| compound | symmetry | case | functional | remark | result | experiment |
|---|---|---|---|---|---|---|
| MgNi3Pd4 | P4/mmm | - | DFT (PBEsol) | the magnetic order is undecided | net magnetic moment μ 0.28 μ_B/atom | - |
| MgSiO3 | P21/c | - | r2SCAN meta-GGA | - | bulk modulus 78 GPa | MgSiO3 (perovskite, Pnma): bulk modulus = 247 GPa |
| Ca4V3O7 | R-3 | - | r2SCAN+U | - | net magnetic moment μ 0.00 μ_B/atom | - |
| MnSb2Se4 | R-3m | - | r2SCAN+rVV10 | - | density 5.79 g cm⁻³; crystal binding energy relative to isolated atoms 3.29 eV/atom | - |
| Ge | P21 | (120) surface | r2SCAN meta-GGA | - | surface energy σ 0.90 J/m^2 | Ge (Fd-3m): surface energy = 1.06 J/m² ({111} implied) |
| Mn2GaGe | P4/mmm | - | r2SCAN meta-GGA | - | ΔEf -0.12 eV/atom | - |
| CrNbO4 | I41md | - | r2SCAN+U | - | density 5.31 g cm⁻³ | - |
| CoTiN | P4/nmm | - | r2SCAN meta-GGA | the magnetic order is undecided | largest local moment 1.88 μ_B; spontaneous magnetization 0.67 T; Fermi-level spin polarization magnitude 27 %; E(lowest non-FM order) − E(FM) 2.1 meV per magnetic atom | - |
| NaCdAs | Pnma | - | r2SCAN meta-GGA | - | bulk modulus 45 GPa | - |
| BaTi8O16 | C2/c | - | r2SCAN+U | - | ΔEf -3.32 eV/atom | - |
| Fe2IrBe | P42/mmc | - | r2SCAN meta-GGA | - | largest local moment 2.92 μ_B; spontaneous magnetization 1.49 T; Fermi-level spin polarization magnitude 38 %; E(lowest non-FM order) − E(FM) 88 meV per magnetic atom | - |
| K9Co7O16 | P2 | - | r2SCAN+U | - | E(lowest non-FM order) − E(FM) -215 meV per magnetic atom | - |